Calculations on an O atom (bonded to 2 In and 1 Ga; 3.54 Å from the defect) at interstitial H (charge -1; as H on metal; nearest metals Ga at 1.8 Å, In at 1.9 Å, In at 2.7 Å, Ga at 2.9 Å and Ga at 3.4 Å) in a-In-Ga-O (cation ratio In:Ga = 1:2) with r²SCAN (remark: not checked against measurements; a learned potential made the glass; usually not the lowest form at this charge; without the cell's charged background, about 0.2 eV higher per unit of positive charge; with the core hole its sign may differ) yield an initial-state O 1s binding-energy shift (relative to its element's mean in the defect-free film) of -0.41 eV and an initial-state O 1s binding-energy shift (relative to the same atom without the defect) of -0.09 eV.
With RPBE, we obtain for Cu [Fm-3m] (in biaxial tension in (100), equal strains in the plane, free along its normal) (remark: not checked against measurements) an ideal biaxial strength (first peak of the true stress) of 2.94 GPa and an engineering biaxial strain at the peak stress of 5 %.